Formula  Symmetry  Case  measured  Method  Remark  Computed energy band gap [eV]
Mg$_2$NiGa$_3$  #25  lattice parameters set to Mg$_2$PdGa$_3$ values  -  HSE12+SOC  -  0.0
KMg2Cd2P3  R-3m  on the lattice of KMg2Cd2As3  -  hybrid DFT (HSE06)  -  1.2
Hf$_2$InN  #160  -  -  LDA (VWN)  -  0.0
CaLa$_2$YRu  #123  lattice parameters set to SrLa$_2$YRu values  -  TPSS  -  0.0
TaMoGe₂Si₂  #12  -  -  hybrid DFT (HSE06)  -  0.0
Hg$_2$SiS$_4$  #121  -  -  DD-r2SCANH  -  2.4
Cd$_2$YAsO$_6$  #146  -  -  M05-2X  -  7.0
YAgTe$_2$  #19  -  -  DFT-PBEsol  -  0.5
Mg4CuGa  I422  -3% biaxial strain in the (100) plane  -  DFT (r2SCAN)  -  0.0
PNS  #145  -  -  hybrid DFT (HSE06)  -  3.6
IrO2  P42/mnm  +2% uniaxial strain along [100], other dimensions held  unstrained IrO2 (rutile, P42/mnm): band gap = 0 eV (metallic, no gap)  DFT (r2SCAN)  -  0.0
T-YNbO$_4$  -  -1.5% uniaxial strain parallel to [001]  unstrained YNbO4 (C2/c): optical gap = 4.4 eV (luminescence excitation spectrum)  DFT-PBEsol  -  3.8
ordered Cd$_{0.6}$Zn$_{0.4}$Se$_{0.2}$S$_{0.2}$Te$_{0.6}$  #8  -  -  hybrid DFT (HSE06)  -  1.4
ordered Mg$_{0.5}$Zn$_{0.5}$S$_{0.75}$Te$_{0.25}$  #160  under biaxial strain of -0.75% in the (0001) plane  -  TM  doubtful: the cell isn't fully relaxed  0.5
L10 CoPt  P4/mmm  +2.4% uniaxial strain along [110]  unstrained CoPt (phase not stated): band gap = 0 eV (metallic, no gap)  PBEsol+DMFT  -  0.0
V$_2$AgPd$_5$  #139  lattice parameters set to V$_2$NiPd$_5$ values  -  DFT (LDA)  -  0.0
TiGeO$_4$  #65  +0.75% uniaxial strain parallel to [001]  -  hybrid DFT (HSE06)  -  2.9
Ti2SiSn  I-4m2  on the lattice of Ti2AlSn  -  DFT (r2SCAN)  -  0.0
pyrite-type GeN2  Pa-3  +1.5% biaxial strain in the (001) plane  -  RS-DDH  -  3.5
ordered LiNbSe$_{1.5}$S$_{0.5}$  #156  under uniaxial strain of +3% in the [11-20] direction, other dimensions fixed  -  Hartree-Fock  -  4.6
La$_2$AlSi$_2$  #71  -  -  HISS  -  0.0
HfCu$_4$Ga  #216  -  -  HISS+SOC  -  0.0
K$_5$AuP$_2$  #166  -  -  mBJ  -  2.3
K$_6$O$_2$Se  #162  -  -  DD-r2SCANH+SOC  -  3.3
GdFe2  F-43m  -  -  PBEsol+U  -  0.0
φ-AgIn$_2$  #140  under biaxial strain of -3% in the (001) plane  unstrained AgIn2 (C16, I4/mcm): band gap = 0 eV (a metal, no gap)  DFT (LDA)  -  0.0
SrMg2Si2  I4/mmm  -  -  HISS+SOC  -  0.0
SrAuP  #36  -  -  mBEEF  -  0.4
Zr$_6$CO$_2$  #162  -  -  hybrid DFT (HSE06)  -  0.0
BeCu2GeTe4  I-42m  -  -  r2SCAN+rVV10  -  0.0
ScZrTaO$_6$  #102  under biaxial strain of -2.4% in the (001) plane  -  hybrid DFT (HSE06)  -  5.1
SnZr$_3$STe$_7$  #156  under biaxial strain of -2.4% in the (0001) plane  -  MS-PBEl  -  0.0